Simulation summary

Si–O bond cleavage in the low-k organosilicate cluster model Si(OSiH$_{3}$)(CH$_{3}$)$_{2}$–OSiH$_{3}$ by OH⁻ with N(CH$_{3}$)$_{4}$⁺ in aqueous solution (3 extra explicit H2O, [preassociated etchant] = 1 M, associative mechanism) was studied in ωB97M-V/C-PCM//B3LYP-D4 (remark: this method missed its lab check), where its ΔG of the reactant complex vs. separated reactants (25 °C) equals 34.2 kJ mol⁻¹, its relative Gibbs energy of TS1 (Si-O formation, 25 °C, separated reactants taken as zero) equals 53.2 kJ mol⁻¹, its G$_{rel}$ of the intermediate (adduct, 25 °C, separated reactants as reference) equals 34.2 kJ mol⁻¹, its Gibbs free energy of TS2 (Si–O bond cleavage) relative to the separated reactants at 25 °C equals 46.0 kJ mol⁻¹ and its Gibbs free energy change from the separated reactants to the product complex at 25 °C equals -12.4 kJ mol⁻¹.
Within harmonic transition-state theory on r2SCAN+rVV10//rev-vdW-DF2, Mo(C$_{6}$H$_{6}$)$_{2}$(NH$_{3}$)* → Mo(C$_{6}$H$_{6}$)$_{2}$* + NH$_{3}$* on the Mo/N-terminated β-Mo$_{2}$N(001) surface (remark: the same calculation in rev-vdW-DF2 missed its lab check on barriers; an adsorbed state has a lower form, perhaps behind a barrier; the program warned about an electronic state; a lower minimum than the products' lies just after the saddle; no saddle, as the path falls straight to the products) is found to have a 300 °C reverse rate constant per site at unit coverages, log10(k/s⁻¹) of 13.1.
Within HSE06 (partly with r2SCAN force constants) + T-matrix, a Ga-for-Si substitution (Ga$_{Si}$) in β-SiC (defect charge of -1) (remark: not checked against measurements; the defect's scattering is probably a little low; a charged defect's resonance can depend on the cell's size) is found to have a lowest resonance frequency of phonon scattering from scattering phase shifts, sharp and broad resonances alike of 6.2 THz.
The Ge-Ga pair (Ge$_{Al}$–Ga$_{Al}$) in 2H-AlN (charge -1, atom: N with 2 Al at 1.85 to 1.87 Å, 1 Ga at 1.94 Å and 1 Ge at 2.01 Å, 1.9 Å from the defect) was studied in HSE06 ΔSCF on r2SCAN geometries (remark: such values missed their lab check), where its ΔBE(N 1s) vs. defect-free bulk equals -0.60 eV.
SiH$_{3}$N(CH$_{3}$)$_{2}$/Si-terminated Mo$_{3}$Si(110) with an Cl precoverage of 8.9 nm⁻² (1.35 nm² of surface per periodic cell) was studied in RPBE//rev-vdW-DF2 (remark: the same calculation in rev-vdW-DF2 missed its lab check on clean surfaces; it binds differently on the clean surface), where its shift in adsorption energy vs. the clean surface (positive if weaker) equals 1.22 eV.
an isolated Pd adatom at a close-packed step edge of Cu(100) was studied in PBEsol, where its step-foot site energy referenced to the terrace equals -0.504 eV.
A recoiling O atom in InGaZnO4 (layered, Ga/Zn-ordered structure, axes b < a < c, bonded to 2 Ga and 2 Zn, 182-atom cell at 0 K, kicked along [0.39 -1 -0.17], 62° from pointing at a bonded neighbour, on a line that passes 0.5 Å from the O atom 4.2 Å ahead, one trajectory after a recoil of 14.3 eV) was studied in r2SCAN molecular dynamics (remark: may be off, as a trajectory didn't conserve energy well), where its recoil atom displacement after 27.69 fs equals 2.60 angstrom, its recoil atom displacement after 42.12 fs equals 2.94 angstrom, its recoil atom displacement after 62.43 fs equals 3.11 angstrom, its recoil atom displacement after 95.45 fs equals 3.78 angstrom, its recoil atom displacement after 140.16 fs equals 3.92 angstrom and its recoil atom displacement after 207.65 fs equals 3.58 angstrom.
Within DD-RSH-CAM, a Re-for-Mg substitution (Re$_{Mg}$) in ordered Mg$_{0.25}$Zn$_{0.75}$Se in P-43m (alloy with ordered site occupancies) is found to have a maximum stable charge state of 3 e and a lowest thermodynamically stable charge state of 0.00 e.
Sb on Mo's site in Mo3Al in Pm-3n (rich limits set by the pure elements or spontaneous vacancies, ignoring other compounds) was studied in RPBE on r2SCAN geometries (remark: not checked against measurements), where its solution energy of Sb under Mo-rich conditions, relative to bulk Sb equals 2.47 eV and its solution energy of Sb under Al-rich conditions, relative to bulk Sb equals 2.16 eV.
The vacancy-Ca pair (V$_{Ga}$–Ca$_{Ga}$) in β-Ga$_{2}$O$_{3}$ (defect charge -1, S = 1/2, Ga positions (4 × O, d$_{avg}$ = 1.84 Å) and (6 × O, d$_{avg}$ = 2.00 Å), ~C1 point symmetry) was studied in DD-PBE0 on HSE06 geometries, where its total calcium spin population equals 0.00 electrons, its total gallium spin population equals 0.00 electrons and its total oxygen spin population equals 1.00 electrons.
rock salt AlN with P on 8.33% of the anion sites (variable-cell relaxation to zero stress, Al$_{48}$P$_{4}$N$_{44}$ supercell) was studied in LDA (remark: the same calculation in HSE06 missed its lab check), where its calculated band gap (counting any defect levels) equals 1.80 eV.
Within r²SCAN, an O atom (bonded to 3 In and 1 Zn; 2.58 Å from the defect) at interstitial H (charge -1; as a hydroxyl; nearest metals Zn at 2.5 Å, Zn at 2.6 Å, In at 2.7 Å, In at 2.8 Å and In at 2.9 Å) in amorphous In-Zn oxide (In:Zn = 2:1) (remark: such values missed their lab check; a learned potential made the glass; metals trap two of the electrons, and in HSE06 such forms are almost never as stable as charge +1; includes a lasting rearrangement of the glass) is found to have a nuclear quadrupole coupling constant C_Q of ¹⁷O of 3.39 MHz and a η$_{Q}$ of 0.24.
H$_{2}$ dissociation (H$_{2}$* → 2 H*) on Ru(0001) with 5.9 preadsorbed CO per nm² (1.02 nm² of surface per periodic cell) was studied in harmonic transition-state theory on RPBE//rev-vdW-DF2, where its 300 °C reverse rate constant per site at unit coverages, log10(k/s⁻¹) equals 8.0 and its log10(s$_{r}$) at 300 °C, with s$_{r}$ the reactive sticking coefficient without blocking by the layer equals -1.3.
Within HSE06+rVV10 on r2SCAN+rVV10 geometries, a single Pt adatom on free-standing pristine monolayer 1H-WSe$_{2}$ under 2% biaxial tensile strain (remark: the same calculation in r2SCAN+rVV10 missed its lab check) is found to have a binding energy at the most stable site, relative to the free atom (positive = bound) of 2.75 eV.
Within G0W0@ωB97X-D3(BJ)//ωB97X-D3(BJ), gaseous La(NH2)(OiPr)2 (name: amidodiisopropoxolanthanum) (remark: not checked against measurements) is found to have an ionisation energy of occupied level 1, counted from the highest, degenerate levels grouped of 8.5 eV, an ionisation energy of occupied level 2, counted from the highest, degenerate levels grouped of 9.2 eV, an ionisation energy of occupied level 3, counted from the highest, degenerate levels grouped of 9.4 eV, an ionisation energy of occupied level 4, counted from the highest, degenerate levels grouped of 9.6 eV, an ionisation energy of occupied level 5, counted from the highest, degenerate levels grouped of 11.1 eV and an ionisation energy of occupied level 6, counted from the highest, degenerate levels grouped of 12.4 eV.
Within r2SCAN molecular dynamics, one impact of a neutral 25 eV H atom on a-SiO$_{2}$ with 1.4 free OH/nm² (incident at 90° to the surface plane, undeflected path 0.34 Å from O and 1.46 Å from Si, respectively 0.6 and 1.2 Å beneath the highest host atom, depth positive below that atom, target temperature 0 K) (remark: one trajectory, not a mean; a learned potential made the glass) is found to have a net potential-energy increase ΔE$_{p}$ after 5.2 fs of 1.18 eV, a net potential-energy increase ΔE$_{p}$ after 6.2 fs of 0.22 eV, a net potential-energy increase ΔE$_{p}$ after 15.8 fs of 1.11 eV, a net potential-energy increase ΔE$_{p}$ after 26.4 fs of 3.57 eV, a net potential-energy increase ΔE$_{p}$ after 37.8 fs of 2.57 eV and a net potential-energy increase ΔE$_{p}$ after 48 fs of 2.30 eV.
A Ru-for-Si substitution (Ru$_{Si}$) in hafnon (HfSiO$_{4}$) (under the most favourable growth conditions for the dopant, Δμ_Ru = -1.39 eV and Δμ_Si = -7.1 eV relative to the elemental phases) was studied in r2SCAN with HSE06 band edges (remark: an unsure finite-size correction; not checked against measurements), where its formation energy (charge +4, Fermi level at VBM) equals -1.10 eV and its formation energy (charge -4, Fermi level at VBM) equals 24.03 eV.
In_Ga at the Ga core of the Lomer edge dislocation in GaP in F-43m (Burgers vector 1/2⟨110⟩, line along ⟨110⟩, glide plane (001), core structure: 5/7 ring, one defect per 15.4 Å of line) was studied in r²SCAN (remark: this method missed its lab check in Si; the crystal between the cell's cores is strongly sheared), where its binding energy to the dislocation (positive = attractive) at a Fermi level 0.34 eV above the VBM equals 0.53 eV and its binding energy to the dislocation (positive = attractive) at a Fermi level 1.14 eV above the VBM equals 0.53 eV.
Within RPBE, the N-decorated Σ5 (310)[001] symmetric tilt grain boundary in bcc W (solute coverage 1.26 atoms/nm²) (remark: the same calculation in r2SCAN missed its lab check) is found to have an energy change on moving the solute from its most stable bulk W site to the most stable segregation site (negative if bound) of -2.27 eV.
Ga on Si's site near the interface of SiO2 on the polar faces of Al0.25Ga0.75N (1.8 Å into the amorphous SiO2 from interface 1, the metal face, (0001), of Al0.25Ga0.75N against SiO2, at a site bonded to 4 O) was studied in r²SCAN (remark: one site in one model; the same calculation in HSE06 missed its lab check), where its thermodynamic charge transition level ε(0/-1) referenced to the Al$_{0.25}$Ga$_{0.75}$N valence band maximum equals 0.52 eV.
One Ar atom in Y$_{2}$Si$_{2}$O$_{7}$ with an amorphous structure (at one cell's bottleneck, in a ring of 4 Y, 2 Si and 6 O atoms, centred 1.83 Å from the nearest atom of the undisturbed glass, closest contact Ar to O 2.56 Å) was studied in r2SCAN+rVV10 (remark: not checked against measurements; a learned potential made the glass; bonds of the glass change; one of the path's saddles is unconfirmed, so the barrier may be too low), where its gas permeation barrier, taken as the maximum insertion energy along the easiest path through the glass with respect to the free gas equals 3.75 eV, its migration barrier from the lowest-energy site to the highest saddle point on the most favorable path through the glass equals 3.17 eV and its ZPE-corrected minus uncorrected permeation barrier equals 0.03 eV.
Within HISS, a Ga dangling bond with As_3 back-bonding and an added F, near the HfO$_{2}$-on-GaAs(110) interface (d = 0.9 Å into GaAs, measured from interface 1 (HfO$_{2}$ on the upper (110) face of GaAs)) (remark: one site in one model; shallow levels aren't counted; a lower structure may be missing; the passivant also bonds to other atoms) is found to have a q (E$_{VBM}$ ≤ E$_{F}$ ≤ E$_{CBM}$, GaAs) of 0.00 e.
the protolytic elimination of HI from HfI$_{4}$ + HBr to form HfBrI$_{3}$ in the gas phase was studied in CCSD(T)//ωB97X-D3(BJ) (remark: the same calculation in ωB97M-V missed its lab check on transition metals' reaction enthalpies), where its enthalpy change from reactants to products at 298 K equals -11.3 kJ mol⁻¹.
The vacancy-Ge pair (V$_{Ga}$–Ge$_{Ga}$) in wurtzite GaN in P6$_{3}$mc (spin magnetic moments of 2 and 1 μB in charge states 0 and -1, respectively) was studied in r²SCAN (remark: such energies were too low in their lab check), where its vertical PL energy, conduction band electron captured by the defect at q = 0 equals 0.99 eV, its vertical defect-to-conduction-band transition energy, initial charge -1 equals 1.73 eV, its E$_{em}$ for hole capture at q = -1 (vertical, if radiative) equals 0.64 eV and its vertical photoionisation energy for hole release from charge state 0 equals 1.38 eV.